{"formula": "tetragonal AsCa2Cs2P", "sg": "P4mm", "xc": "DFT-PBEsol", "static k value": 12.7}
{"formula": "orthorhombic AlAsGa2P2", "sg": "Imm2", "xc": "DFT-PBEsol", "static k value": 12.5}